Simulation summary

We ran DFT (r2SCAN) on W solute at the Σ5(310)[001] STGB in fcc Cu (most stable site, one solute atom per 0.81 nm²) and found that its d_min(W-Cu) at the W solute is 2.63 angstrom, its net Bader charge of the W solute is 0.66 e, its μ_Hirshfeld(W solute) is 0.00 μ_B and its Voronoi polyhedral volume of the W solute atom is 14.3 Å3.